When a neutral W-on-Te antisite defect (site 5 of 7) in WMo3SeTe7 [P3m1] (36 atoms per supercell) is calculated with rVV10 (remark: doubtful), the net spin moment of the cell is 0.121 μB and the largest spin moment on one atom is 0.028 μB.